O impurity in Al12Ga36N48 strained by +1% by HSE (32% exact exchange) with Kumagai-Oba charge correction → (+/−) level depth -0.244 eV, U_eff 0.561 eV